GGA-PBEsol run on NdBiSbO4Cl (space group I4/mmm, No. 139) finished: average DOS within approximately ±0.4 eV of the Fermi level = 0.616 states/eV per atom, spin polarization around the Fermi energy = 96.48 %, maximum local spin moment = 2.781 μ_B
LDA run on Ca2NiO3F (space group P4/nmm, No. 129) finished: average DOS within approximately ±0.4 eV of the Fermi level = 0.325 states/eV per atom, spin polarization around the Fermi energy = 7.14 %, maximum local spin moment = 0.604 μ_B
GGA-PBEsol run on titanium vanadium chromium nitride (TiV2CrN4) (space group Imma, No. 74), Imma ordered phase, 46% dissimilar pairs finished: average DOS within approximately ±0.4 eV of the Fermi level = 0.683 states/eV per atom, spin polarization around the Fermi energy = 21.14 %, maximum local spin moment = 2.010 μ_B, ΔE vs. P2/m order = 0.480 meV atom⁻¹
rVV10 run on Ga2Sb4N3P3 (space group P3m1, No. 156) finished: average DOS within approximately ±0.4 eV of the Fermi level = 0.371 states/eV per atom
MS1 run on intermetallic WIr2Co (space group I4/mmm, No. 139), udud magnetic order finished: average DOS within approximately ±0.4 eV of the Fermi level = 0.690 states/eV per atom, maximum local spin moment = 1.763 μ_B
HSE run on intermetallic Y3Ni4Sn4 (space group Immm, No. 71) finished: average DOS within approximately ±0.4 eV of the Fermi level = 0.431 states/eV per atom
r²SCAN run on intermetallic Ta6Zr6PdPt3 (space group R3, No. 146), keeping the Ta6Nb6PdPt3 lattice finished: average DOS within approximately ±0.4 eV of the Fermi level = 0.606 states/eV per atom
TM run on Al9In3N2 (space group P-3m1), on the lattice of Sc9In3N2 finished: average DOS within approximately ±0.4 eV of the Fermi level = 0.374 states/eV per atom
rev-vdW-DF2 run on Ni2Se3S (space group C2/m), +1.5% biaxial strain in the (010) plane finished: average DOS within approximately ±0.4 eV of the Fermi level = 0.507 states/eV per atom, strain-induced change in total energy = 2.861 meV atom⁻¹, ⟨σ_∥⟩ (tension positive) = 1.821 GPa
TPSS run on Pd4AgAuSn2 (space group P4/nmm) finished: average DOS within approximately ±0.4 eV of the Fermi level = 0.406 states/eV per atom
LDA run on Ga3B5N6Sb2 (space group Pm, No. 6) finished: average DOS within approximately ±0.4 eV of the Fermi level = 0.123 states/eV per atom
HSE06+D3(BJ) run on tantalum platinum selenide (TaPt3Se8) (space group C2/m, No. 12), under uniaxial strain of -1.6% in the [001] direction finished: average DOS within approximately ±0.4 eV of the Fermi level = 0.221 states/eV per atom, strain-induced change in total energy = 1.753 meV atom⁻¹, tension-positive uniaxial stress = -1.733 GPa
rev-vdW-DF2 run on intermetallic Mg3HfCo8 (space group P3m1, No. 156) finished: average DOS within approximately ±0.4 eV of the Fermi level = 1.191 states/eV per atom, spin polarization around the Fermi energy = -39.47 %, maximum local spin moment = 1.172 μ_B
rev-vdW-DF2 run on Zr3TaSe8 (space group R-3m) finished: average DOS within approximately ±0.4 eV of the Fermi level = 0.331 states/eV per atom
r²SCAN run on Sn4Cd2STe5 (space group P3m1, No. 156) finished: average DOS within approximately ±0.4 eV of the Fermi level = 0.137 states/eV per atom
BEEF-vdW run on intermetallic ZrW2 (space group P6_3/mmc, No. 194), keeping the TiW2 lattice finished: average DOS within approximately ±0.4 eV of the Fermi level = 0.565 states/eV per atom